Calculated properties

GaP0.625Sb0.375/In0.1875Ga0.8125As0.4375P0.5625 heterostructure on a (001) In0.4375Al0.5625P substrate | HSE06 + SOC | conduction band offset Ec(In0.1875Ga0.8125As0.4375P0.5625) − Ec(GaP0.625Sb0.375): -0.226 eV | valence band offset Ev(GaP0.625Sb0.375) − Ev(In0.1875Ga0.8125As0.4375P0.5625): 0.492 eV | calculated band gap Eg of GaP0.625Sb0.375: 1.385 eV | calculated band gap Eg of In0.1875Ga0.8125As0.4375P0.5625: 1.650 eV
NiSi on a Si (110) substrate, with F segregation | r2SCAN with HSE06 band edges (remark: this method failed its lab check) | Schottky barrier to the conduction band: 0.49 eV | Schottky barrier to the valence band: 0.62 eV
InSi on amorphous HfO2 | DFT (r2SCAN) (remark: a learned potential made the glass) | metal work function after separation from the dielectric: 4.115 eV | rigid work of separation: 0.873 J/m^2
Fm-3m SrF2(110) on Pnma SrRuO3(100) | r2SCAN+rVV10 (remark: this method missed its lab check) | bulk static dielectric constant of the film material along the film normal: 6.49 | high-frequency relative permittivity ε∞ of the film's bulk crystal along the interface normal: 2.18